r²SCAN run on Ti3Nb2C4 (C2/m) finished: mean Bader effective charge Q_B of Ti = 1.68 e, mean Bader effective charge Q_B of Nb = 1.28 e, mean Bader effective charge Q_B of C = -1.90 e
r²SCAN run on Sn2GaBa2 (No. 38) finished: mean Bader effective charge Q_B of Ba = 1.21 e, mean Bader effective charge Q_B of Ga = -0.56 e, mean Bader effective charge Q_B of Sn = -0.93 e
r²SCAN run on WO5Se (No. 9) finished: mean Bader effective charge Q_B of W = 3.12 e, mean Bader effective charge Q_B of Se = 2.20 e, mean Bader effective charge Q_B of O = -1.06 e
r2SCAN+rVV10 run on MoCs2O2S2 (No. 15) finished: mean Bader effective charge Q_B of Cs = 0.85 e, mean Bader effective charge Q_B of Mo = 2.20 e, mean Bader effective charge Q_B of O = -1.02 e, mean Bader effective charge Q_B of S = -0.93 e